First-principles data

Crystal & Space group & Theory & Result \\
\hline
hexagonal La$_{2}$Ni$_{3}$Si & P6$_{3}$/mmc, #194 & r²SCAN & states at the Fermi level 0.62 per eV per atom \\
trigonal BaScCr$_{2}$O$_{8}$ & P$\bar{3}$m1, #164 & r²SCAN+U & quadrupole coupling size (Sc) 11.7 MHz; highest NQR line (Sc) 2.50 MHz; field gradient Vzz (Cr) 3.62 ×10²¹ V/m²; field gradient's asymmetry (Cr) 0.87; quadrupole coupling size (Cr) 13.1 MHz; highest NQR line (Cr) 7.33 MHz \\
monoclinic C$_{10}$H$_{12}$Cl$_{2}$N$_{2}$ & P2$_{1}$/c, #14 & r²SCAN+rVV10 & nearest neighbours (H–N) 1.03 Å; nearest neighbours (C–H) 1.08 Å; nearest neighbours (C–C) 1.37 Å; nearest neighbours (H–Cl) 2.05 Å \\
monoclinic Cs$_{2}$Hg$_{2}$I$_{4}$Br$_{2}$·H$_{2}$O & Pc, #7 & r²SCAN+rVV10 & electron mass (at 18° from [10−1]) 0.20 m_e; electron mass (along b) 0.43 m_e; electron mass (at 8° from [101]) 0.75 m_e \\
CaCoRuO6 & P312 & r²SCAN+U & elastic constant (C11) 252 GPa; elastic constant (C12) 132 GPa; elastic constant (C13) 64.4 GPa; elastic constant (C33) 115 GPa; elastic constant (C44) 42.9 GPa; elastic constant (C15) -16.0 GPa \\
LiPdGa & P-3m1 & r²SCAN & unscreened plasma energy of free electrons 7.11 eV; least unscreened plasma energy over polarisations 6.83 eV; lowest plasmon 13.73 eV; plasmonic quality −ε1/ε2 at 633 nm 1.3; sunlight absorbed by an opaque piece 29 %; daylight through a 10 nm film 44 % \\
tetragonal SrGaAl$_{3}$ & I4mm, #107 & r²SCAN & permittivity at 633 nm (ε1) 10; permittivity at 633 nm (ε2) 31 \\
orthorhombic MgRhCu & Imma, #74 & r²SCAN & colour CIELAB (L*) 82; colour CIELAB (a*) 1; colour CIELAB (b*) 2; colour CIELAB (C*) 2 \\
monoclinic PaPu$_{2}$ZrN$_{4}$ & P2/m, #10 & r²SCAN & net magnetic moment 0.00 μB per atom \\
orthorhombic Zr$_{3}$NiIr$_{2}$ZnGa$_{2}$ & Amm2, #38 & r²SCAN & states at the Fermi level per eV per atom of its element (Zr 4d) 0.64; states at the Fermi level per eV per atom of its element (Ni 3d) 0.47; states at the Fermi level per eV per atom of its element (Ir 5d) 0.37; states at the Fermi level per eV per atom of its element (Zn 3d) 0.011; states at the Fermi level per eV per atom of its element (Ga 4s) 0.026; states at the Fermi level per eV per atom of its element (Ga 4p) 0.41 \\
monoclinic Li$_{4}$MnRhO$_{6}$ & C2, #5 & r²SCAN+U & formation energy -1.92 eV per atom \\
AgBr2Cl & Cm & r²SCAN+rVV10 & mean Bader basin volume (Ag) 19.1 Å³; mean Bader basin volume (Br) 30.6 Å³; mean Bader basin volume (Cl) 25.4 Å³ \\